DFT results

Crystal & System & Theory & Remark & Result \\
\hline
InGaZnO$_{4}$ with an amorphous structure & In atom (bonded to 6 O; 2.68 Å from the defect) at interstitial H (charge -1; as a hydroxyl; nearest metals Ga at 2.5 Å, Ga at 2.7 Å, In at 2.7 Å, Zn at 2.7 Å and Ga at 2.8 Å) & HSE06 on r²SCAN geometries & such values missed their lab check, which had only other elements; a learned potential made the glass; it may ionize in a larger cell; metals trap two of the electrons, and in HSE06 such forms are almost never as stable as charge +1; includes a lasting rearrangement of the glass & quadrupole coupling C_Q of ¹¹⁵In 148 MHz \\
In$_{2}$O$_{3}$ with an amorphous structure & In atom (bonded to 6 O; to 5 O without the defect; 2.90 Å from the defect) at interstitial H (charge -1; as a hydroxyl; nearest metals In at 2.7 Å, In at 2.9 Å, In at 2.9 Å, In at 3.0 Å and In at 3.2 Å) & LAK on r²SCAN geometries & such values missed their lab check, which had only other elements; a learned potential made the glass; the structure isn't a minimum in HSE06; it may ionize in a larger cell; metals trap two of the electrons, and in HSE06 such forms are almost never as stable as charge +1; includes a lasting rearrangement of the glass & quadrupole coupling C_Q of ¹¹⁵In -166 MHz \\
amorphous In-Ga-Zn oxide (In:Ga:Zn = 2:1:1) & In atom (bonded to 5 O; 3.27 Å from the defect) at interstitial H (charge -1; as H on metal; nearest metals Zn at 1.7 Å, In at 2.0 Å, Ga at 2.7 Å, In at 3.2 Å and In at 3.3 Å) & HSE06 on r²SCAN geometries & such values missed their lab check, which had only other elements; a learned potential made the glass; usually not the lowest form at this charge & quadrupole coupling C_Q of ¹¹⁵In -322 MHz \\
a-In–Ga–Zn–O with cation ratio In:Ga:Zn = 3:1:2 & In atom (bonded to 5 O; 3.79 Å from the defect) at an O vacancy (charge 0; the missing O was bonded to 3 In; nearest metals In at 1.3 Å, In at 1.9 Å, In at 2.6 Å, In at 3.6 Å and Zn at 3.8 Å) & LAK on r²SCAN geometries & such values missed their lab check, which had only other elements; a learned potential made the glass & quadrupole coupling C_Q of ¹¹⁵In 170 MHz \\
a-In–Ga–Zn–O with cation ratio In:Ga:Zn = 10:1:1 & In atom (bonded to 6 O at 2.07 to 2.58 Å), quenched, defect-free, sample ID 3 & DFT-r2SCAN & such values missed their lab check, which had only other elements; a learned potential made the glass & quadrupole coupling C_Q of ¹¹⁵In 187 MHz; field-gradient asymmetry η 0.73 \\
amorphous In-Zn oxide (In:Zn = 2:1) & In atom (bonded to 6 O; to 5 O without the defect; 2.64 Å from the defect) at interstitial H (charge -1; as a hydroxyl; nearest metals In at 2.6 Å, Zn at 2.7 Å, In at 2.7 Å, In at 2.7 Å and Zn at 2.8 Å) & DFT-r2SCAN & such values missed their lab check, which had only other elements; a learned potential made the glass; it may ionize in a larger cell; metals trap two of the electrons, and in HSE06 such forms are almost never as stable as charge +1 & quadrupole coupling C_Q of ¹¹⁵In 208 MHz; field-gradient asymmetry η 0.80 \\
amorphous InZnO_x (In/Zn = 1/1) & In atom (bonded to 5 O; to 4 O without the defect; 2.70 Å from the defect) at interstitial H (charge +1; as a hydroxyl; nearest metals Zn at 2.3 Å, Zn at 2.5 Å, In at 2.7 Å, Zn at 2.7 Å and In at 2.9 Å) & DFT-r2SCAN & such values missed their lab check, which had only other elements; a learned potential made the glass; includes a lasting rearrangement of the glass; the sign means little, as η is near 1 & quadrupole coupling C_Q of ¹¹⁵In -126 MHz; field-gradient asymmetry η 0.96 \\